We ran r²SCAN+rVV10 on the band of the symmetric Si-C stretch of CH3 bonded to Si (mixed with the motion of the slab's own bonds; symmetric Si-O stretch of O bonded to two Si; one mode per cell) at the reacting site after the step O-H* + SiMe3(NMe2) → O-SiMe3* + HNMe2 on dried amorphous SiO2, with strained, exposed Si and 1.4 free OH per nm² (1.5 nm² cell) (remark: one small patch, and a learned potential made the glass; the product may have lower forms; less sure, as it couples to atoms that were held) and found that its weight of the assigned motion in the band is 49 %.

When the band of the scissor of CH2 bonded to C and N (mixed with the antisymmetric deformation of CH3 bonded to C; 3 modes per cell) at the reacting site after the step Si-H* + Hf(NEt2)4 → Si-Hf(NEt2)3* + HNEt2 on Si(100)-(2×1), with one H on each dimer atom (1.2 nm² cell) is calculated with r²SCAN+rVV10 (remark: the product may have lower forms), the weight of the assigned motion in the band is 49 %.